With PET-OMAD-S (machine-learned potential), we obtain for A15 Nb3Te a shear modulus (Hill average) of 92.83 GPa, a Young's modulus (Hill average) of 236.2 GPa, an elastic constant C11 of 318.0 GPa, an elastic constant C12 of 100.1 GPa, an elastic constant C44 of 83.41 GPa and a Poisson's ratio (Hill average) of 0.272.
Calculations on Ge1 Pb1 S2 Sn4 Te4 in Cm with GGA-PBEsol yield a shear modulus (Hill average) of 20.20 GPa, a Young's modulus (Hill average) of 51.57 GPa, a highest zone-centre vibration of the computed cell of 213.5 cm⁻¹, an energy of mixing from Sn2GeSTe2 and Sn2PbSTe2 in the P3m1 structure of 0.933 meV/atom, a Poisson's ratio (Hill average) of 0.277 and a longitudinal speed of sound in a polycrystal of 3.170 km/s.
Calculations on B6 Ti2 Zr1 in R-3m with HSE06 hybrid DFT yield a shear modulus (Hill average) of 264.9 GPa, a Young's modulus (Hill average) of 594.7 GPa, an elastic constant C11 of 659.5 GPa, an elastic constant C12 of 66.54 GPa, an elastic constant C13 of 111.9 GPa and an elastic constant C33 of 478.1 GPa.
Calculations on C4 Hf1 V3 in Pm-3m with PET-OMAD-S (machine-learned potential) yield a shear modulus (Hill average) of 167.6 GPa, a Young's modulus (Hill average) of 419.4 GPa, an elastic constant C11 of 571.9 GPa, an elastic constant C12 of 135.3 GPa, an elastic constant C44 of 140.3 GPa and a Poisson's ratio (Hill average) of 0.251.
With SevenNet-0 (machine-learned potential), we obtain for Mo4VRu in P4/mmm a shear modulus (Hill average) of 25.66 GPa, a Young's modulus (Hill average) of 74.42 GPa, an elastic constant C11 of 298.0 GPa, an elastic constant C12 of 223.0 GPa, an elastic constant C13 of 224.9 GPa and an elastic constant C33 of 301.0 GPa.
Calculations on Ca1 Na1 P1 in P4/nmm with GGA-PBEsol yield a shear modulus (Hill average) of 31.75 GPa, a Young's modulus (Hill average) of 76.74 GPa, an elastic constant C11 of 91.61 GPa, an elastic constant C12 of 15.33 GPa and an elastic constant C13 of 23.61 GPa.
With MACE-MPA-0 (machine-learned potential), we obtain for K3HfZr2Te6 in Cm a shear modulus (Hill average) of 16.34 GPa, a Young's modulus (Hill average) of 41.89 GPa, a highest zone-centre vibration of the computed cell of 167.7 cm⁻¹, an energy of mixing from KZrTe2 and KHfTe2 in the R3m structure of -1.388 meV/atom, a Poisson's ratio (Hill average) of 0.282 and a longitudinal speed of sound in a polycrystal of 3.169 km/s.
Calculations on Hg2 Se3 Te1 Zn2 in C2 with Stillinger-Weber (force field) yield a shear modulus (Hill average) of 23.89 GPa, a Young's modulus (Hill average) of 63.20 GPa, a Poisson's ratio (Hill average) of 0.323, a longitudinal speed of sound in a polycrystal of 3.620 km/s, a transverse speed of sound in a polycrystal of 1.853 km/s and an elastic Debye temperature of 206.7 K.